Calculated properties

PBE predicts that ZnMg5O6 (C2/m) has a hole effective mass (harmonic mean over directions) of 1.711 m_0.

LDA gives PbCdO2 (P4/nmm) (remark: doubtful) a hole effective mass (harmonic mean over directions) of 0.949 m_0.